First-principles data

formula & system & theory & remark & result \\
\hline
a-HfO$_{2}$ with a surface OH coverage of 6.7 per nm² & reaction BuNH2 → C4H10N* + H* (by N-H scission; BuNH2 = butylamine), 1.19 nm² surface unit cell & rev-vdW-DF2//r2SCAN+rVV10 & not checked against measurements; one patch of a glass that a learned potential made & reaction energy from the separated reactants to the adsorbed products -0.20 eV \\
the reaction NH3* + O* → NH2* + OH* on Mo(321) & - & r2SCAN+rVV10//rev-vdW-DF2 & not checked against measurements & reaction energy E$_{rxn}$, non-interacting separate adsorbates -0.62 eV \\
CH$_{3}$C(CH$_{2}$)CH$_{2}$* → CH$_{3}$C(CH)CH$_{2}$* + H* on the Si-terminated Mo$_{3}$Si(110) surface & - & RPBE//rev-vdW-DF2 & not checked against measurements & reaction energy E$_{rxn}$, non-interacting separate adsorbates 0.47 eV \\
reaction Mo((CH3)3CNH2)N* → MoN* + (CH3)3CNH2* on Mo/N-terminated β-Mo2N(001) & - & rev-vdW-DF2 & this method puts whole depositions too far uphill & reaction energy E$_{rxn}$, non-interacting separate adsorbates 0.28 eV \\
fragmentation of adsorbed SiCl$_{3}$CH$_{3}$ into CH$_{3}$ and SiCl$_{3}$ adspecies on Si-terminated t-MoSi$_{2}$(112) & - & RPBE//rev-vdW-DF2 & not checked against measurements & reaction energy E$_{rxn}$, non-interacting separate adsorbates -0.99 eV \\
amorphous SiO$_{2}$ (low density) & reaction Si-O + HF → Si-F + H-O of one molecule with one Si-O bond, for one representative 1.61 Å Si–O bond, attacked Si coordinated by 4 O, leaving O by 2 Si, Si–O–Si angle 146° & PBE0-D3(BJ) on r2SCAN+rVV10 geometries & the same calculation in r2SCAN+rVV10 missed its lab check on reaction energies; the glass is a bond-switching model; the attacked bond doesn't fully break & ΔE$_{r}$ with respect to the isolated gas molecule and the empty glass host (exothermic if < 0) 0.35 eV \\
pristine Cu(111) & reaction benzotriazole → C6H5N3* (with its ring open), 0.88 nm² surface unit cell & rev-vdW-DF2//r2SCAN+rVV10 & not checked against measurements & reaction energy from the separated reactants to the adsorbed products -0.32 eV \\
step in which adsorbed CH$_{3}$C(C)CHC(CH$_{3}$)CHO and adsorbed O react to give adsorbed CH$_{3}$C(C)CC(CH$_{3}$)CHO and adsorbed OH on Ru(10$\bar{1}$1) & - & RPBE//rev-vdW-DF2 & not checked against measurements & reaction energy E$_{rxn}$, non-interacting separate adsorbates 0.38 eV \\
a-Ta$_{2}$O$_{5}$ with a surface OH coverage of 4.7 per nm² & reaction O-H* + Mo(NtBu)2(NMe2)2 → O-Mo(NtBu)(NHtBu)(NMe2)2* (Mo(NtBu)2(NMe2)2 = bis(tert-butylimido)bis(dimethylamido)molybdenum), 1.27 nm² surface unit cell & HSE06-D3(BJ)//r2SCAN+rVV10 & not checked against measurements; one patch of a glass that a learned potential made; the slab has a lower form & reaction energy from the separated reactants to the adsorbed products -2.00 eV \\
the reaction H2O* → OH* + H* on Si-terminated C54-TiSi2(111) & - & r2SCAN+rVV10//rev-vdW-DF2 & not checked against measurements & reaction energy E$_{rxn}$, non-interacting separate adsorbates -0.81 eV \\
bare W(110) & reaction MoCl5 → MoCl4* + Cl* at a full inhibitor layer of methanesulfonic acid (bound by MeSO3H → CH3SO3* + ½ H2; 6.1 per nm²), less one molecule per cell,, 1.48 nm² cell & rev-vdW-DF2//r2SCAN+rVV10 & not checked against measurements; the inhibitors move aside, over an unknown barrier & reaction energy from the separated reactants to the adsorbed products -1.50 eV \\
SiF$_{3}$N(CH$_{3}$)$_{2}$* dissociation to SiF$_{2}$N(CH$_{3}$)$_{2}$* + F* on Si-terminated PtSi(011) (cell axes ordered b < a < c) & - & RPBE//rev-vdW-DF2 & not checked against measurements & reaction energy E$_{rxn}$, non-interacting separate adsorbates -1.10 eV \\